Computed values

| crystal | symmetry | method | result |
|---|---|---|---|
| monoclinic Li₃UTe₄ | P2/c | r²SCAN+rVV10 | mean Bader charge (Li) 0.90 e; mean Bader charge (U) 1.75 e; mean Bader charge (Te) -1.11 e |
| tetragonal SrCoAuP | P4/nmm | r2SCAN meta-GGA | mean Bader charge (Sr) 1.40 e; mean Bader charge (Co) 0.11 e; mean Bader charge (Au) -0.54 e; mean Bader charge (P) -0.97 e |
| C24H14O4 | P-1 | r²SCAN+rVV10 | mean Bader charge (C) 0.15 e; mean Bader charge (H) 0.09 e; mean Bader charge (O) -1.19 e |
| orthorhombic MgAu₂Sn | Cmcm | r2SCAN meta-GGA | mean Bader charge (Mg) 1.63 e; mean Bader charge (Au) -1.11 e; mean Bader charge (Sn) 0.59 e |
| rhombohedral Rb₂U₃IrO₁₂ | R3̄m | r2SCAN meta-GGA | mean Bader charge (Rb) 0.93 e; mean Bader charge (U) 3.01 e; mean Bader charge (Ir) 2.00 e; mean Bader charge (O) -1.07 e |
| Sr2WN3 | P-1 | r2SCAN meta-GGA | mean Bader charge (Sr) 1.51 e; mean Bader charge (W) 1.91 e; mean Bader charge (N) -1.64 e |
| Cs2HgSe2 | Pbam | r²SCAN+rVV10 | mean Bader charge (Cs) 0.78 e; mean Bader charge (Hg) 0.18 e; mean Bader charge (Se) -0.87 e |
| tetragonal Au₄InBi₂Sb | I4/mmm | r²SCAN+rVV10 | mean Bader charge (Au) -0.63 e; mean Bader charge (In) 0.76 e; mean Bader charge (Bi) 0.64 e; mean Bader charge (Sb) 0.48 e |